Calculated properties

compound	theory	In-P bond length to the leaving ligand in the reactant [Å]	cumulative Wiberg-Mayer bond order of the leaving ligand to the remaining fragment	relaxed force constant of the dissociating bond [N/m]	Q_Bader(L), L = leaving ligand, reactant geometry [e]	non-ZPE-corrected dissociation energy to fragments in their unrelaxed geometries [kJ/mol]
gas-phase reaction InF3(PH3) → InF3 + PH3	PBE0-D3(BJ)	2.682	0.51	65	0.22	114